DFT results

Task: estimate the DD-r²SCAN result for Sc on Hf's site next to Sc on Hf's site in HfZrO4 (space group Pc) (an ordered alloy, in its lowest form at each charge) (remark: the pair may not be bound; not checked against measurements).
Answer: E(0/2-) - E_VBM 1.59 eV, shift per unit pressure of the (0/-2) defect level measured from the valence band edge, E_T − E_V -4 meV/GPa and pressure coefficient of E_C − ε(0/-2) 17 meV/GPa